Computed values

AgTe3 [Im-3m] (wavelength: 633, thickness: 10) was studied in r²SCAN+rVV10, where its least plasma energy over polarisations equals 6.81 eV, its ratio of the second-greatest to the greatest of the three principal plasma energies equals 1, its width of the clear window above the lowest plasmon equals 0.00 eV, its reflectance at 633 nm equals 89 %, its plasmonic quality −ε1/ε2 at 633 nm equals 3.80 and its lightness L* equals 94.